{"compound": "Ga2Ag6Ba", "space_group": "P4/mmm, no. 123", "method": "r²SCAN", "modulus of elasticity in shear [GPa]": 21, "E [GPa]": 57}
{"compound": "AuCd8Zn7Sn16Sb32", "space_group": "P-4", "method": "r²SCAN+rVV10", "modulus of elasticity in shear [GPa]": 20, "E [GPa]": 52}
{"compound": "Al4CoPr2Si2", "space_group": "I4/mmm, no. 139", "method": "r²SCAN", "modulus of elasticity in shear [GPa]": 70, "E [GPa]": 168}
{"compound": "rhombohedral LaOF", "method": "r²SCAN+rVV10", "modulus of elasticity in shear [GPa]": 55, "E [GPa]": 143}
{"compound": "VS3", "space_group": "P2_1/m, no. 11", "method": "r²SCAN+rVV10", "modulus of elasticity in shear [GPa]": 25, "E [GPa]": 64}
{"compound": "InSbTe3", "space_group": "R3m", "method": "r²SCAN+rVV10", "modulus of elasticity in shear [GPa]": 11, "E [GPa]": 29}
{"compound": "LiYZn17", "space_group": "R3m", "method": "r²SCAN", "modulus of elasticity in shear [GPa]": 45, "E [GPa]": 116}
{"compound": "CrTbTeO6", "space_group": "P-31c, no. 163", "method": "r²SCAN+rVV10", "modulus of elasticity in shear [GPa]": 80, "E [GPa]": 208}
{"compound": "ReMnIr6", "space_group": "P4/mmm", "method": "r²SCAN", "modulus of elasticity in shear [GPa]": 212, "E [GPa]": 522}
{"compound": "AgK3F6", "space_group": "P2_1/c, no. 14", "method": "r²SCAN", "modulus of elasticity in shear [GPa]": 13, "E [GPa]": 34}
{"compound": "Sr5O4", "space_group": "I4/m, no. 87", "method": "r²SCAN", "modulus of elasticity in shear [GPa]": 44, "E [GPa]": 109}
{"compound": "AlGaAsP", "space_group": "R3m, no. 160", "method": "r²SCAN+rVV10", "modulus of elasticity in shear [GPa]": 50, "E [GPa]": 124}
{"compound": "Sn6CuSr2", "space_group": "Amm2, no. 38", "method": "r²SCAN", "modulus of elasticity in shear [GPa]": 29, "E [GPa]": 71}
{"compound": "TaRbI6", "space_group": "R-3, no. 148", "method": "r²SCAN+rVV10", "modulus of elasticity in shear [GPa]": 7, "E [GPa]": 17}
{"compound": "GaMo2C MAX phase", "method": "LDA", "modulus of elasticity in shear [GPa]": 106, "E [GPa]": 274}
{"compound": "Bi2ZnY6", "space_group": "P-62m, no. 189", "method": "r²SCAN", "modulus of elasticity in shear [GPa]": 33, "E [GPa]": 84}
{"compound": "NbInSrBaO6", "space_group": "F-43m, no. 216", "method": "r²SCAN+rVV10", "modulus of elasticity in shear [GPa]": 86, "E [GPa]": 220}
{"compound": "delafossite AgAlO2", "space_group": "R-3m", "method": "r²SCAN", "modulus of elasticity in shear [GPa]": 63, "E [GPa]": 169}
{"compound": "Y2Sc2Ge2O", "space_group": "I4/mmm", "method": "r²SCAN", "modulus of elasticity in shear [GPa]": 64.3, "E [GPa]": 159}
{"compound": "Cu2Sc6O", "space_group": "C2/m, no. 12", "method": "r²SCAN", "modulus of elasticity in shear [GPa]": 40, "E [GPa]": 103}
{"compound": "Sn2Cd2As3N", "space_group": "C2, no. 5", "method": "r²SCAN+rVV10", "modulus of elasticity in shear [GPa]": 27, "E [GPa]": 73}
{"compound": "NaCa8SmTi10Si10O50", "space_group": "P1", "method": "r²SCAN+U", "modulus of elasticity in shear [GPa]": 71, "E [GPa]": 181}
{"compound": "MnGe2I6", "space_group": "P-31m, no. 162", "method": "r²SCAN+rVV10", "modulus of elasticity in shear [GPa]": 11, "E [GPa]": 26}
{"compound": "IrNiP", "space_group": "Pnma, no. 62", "method": "r²SCAN", "modulus of elasticity in shear [GPa]": 41, "E [GPa]": 117}